Simulation summary

m-zirconium(IV) oxide, complex formed by a fluorine atom occupying an oxygen lattice site and hydrogen in an interstitial position, charge +1, spin 1/2, on the O site with 3 Zr at a mean 2.09 Å, about C1 symmetry, nucleus: O with 4 Zr at 2.11 to 2.31 Å, 2.11 Å from the atom with the most spin by PBEsol on HSE06 geometries (remark: this charge is never the stable one) => isotropic ¹⁷O hyperfine coupling a 1.34 MHz, axial ¹⁷O hyperfine coupling b (A∥ = a + 2b) -6.43 MHz, quadrupole coupling eQVzz/h of ¹⁷O 0.34 MHz, net spin on the atom (in its Voronoi cell) 0.073 electrons
α-quartz silicon(IV) oxide [#154], chromium atom occupying a silicon lattice site, charge +1, spin 1/2, about C2 symmetry, nucleus: O with 2 Si at 1.60 to 1.63 Å, 3.5 Å from the atom with the most spin, mean of 2 alike by DD-PBE0 on HSE06 geometries => isotropic ¹⁷O hyperfine coupling a -0.95 MHz, axial ¹⁷O hyperfine coupling b (A∥ = a + 2b) -0.42 MHz, quadrupole coupling eQVzz/h of ¹⁷O -5.56 MHz, net spin on the atom (in its Voronoi cell) 0.001 electrons
InGaZnO4 [P2/m], Pt on Ga's site, Ga and Zn ordered in rows, charge 0, spin 1/2, about Cs symmetry, nucleus: O with 2 Zn at 1.97 Å, 1 Ga at 2.02 Å and 1 Pt at 2.18 Å, 2.18 Å from the atom with the most spin by PBEsol on HSE06 geometries => isotropic ¹⁷O hyperfine coupling a -92.0 MHz, axial ¹⁷O hyperfine coupling b (A∥ = a + 2b) -35.8 MHz, quadrupole coupling eQVzz/h of ¹⁷O -4.64 MHz, net spin on the atom (in its Voronoi cell) 0.228 electrons
zircon-type hafnium(IV) silicate, complex formed by hydrogen in an interstitial position and hydrogen in an interstitial position, charge -1, spin 1/2, about C2 symmetry, nucleus: O with 1 Si at 1.63 Å and 2 Hf at 2.16 to 2.22 Å, 2.4 Å from the atom with the most spin, mean of 2 alike by r2SCAN on HSE06 geometries (remark: this charge is never the stable one; in a test radical the isotropic part was over 25% off the all-electron value) => isotropic ¹⁷O hyperfine coupling a -24.3 MHz, axial ¹⁷O hyperfine coupling b (A∥ = a + 2b) -3.91 MHz